{"formula": "Co adatom on Pt(100)", "xc": "r²SCAN+rVV10", "closest Pt separation at the energetically most favourable adsorption site [Å]": 2.45, "had at the global-minimum site (zero at the clean surface's outermost atom) [Å]": 1.43, "Bader charge at the most stable site [e]": 0.66, "magnitude of the Hirshfeld atomic spin population N↑ − N↓ of the adatom at the minimum-energy site [μ_B]": 2.52}